First-principles data

Compound & Space group & System & Theory & Remark & Formation energy [eV] \\
\hline
Ba$_2$ZnGa$_4$Ge$_3$ & P$\bar{4}$m2 & Zn$_\text{Ga}$ (q = 0) defect (site 3 of 3), 30-atom cell, from the pure elements & r2SCAN meta-GGA & - & 0.14 \\
Mg2Zn5Te7 & Imm2 & neutral Te vacancy (site 2 of 4), 28-atom cell, from the pure elements & r2SCAN+D3(BJ)-ATM & - & 3.63 \\
CoAl$_2$TeO$_8$ & Cmmm & Co$_\text{Al}$ (q = 0) defect, 24-atom cell, from the pure elements & r2SCAN+rVV10 & - & 5.08 \\
Nb$_2$TiSiC$_4$ & P3m1 & v$_\text{C}$ (q = 0) defect (next to 4 Nb), 32-atom cell, from the pure elements & revTPSS & doubtful: it includes the strain energy of another functional's geometry & 0.11 \\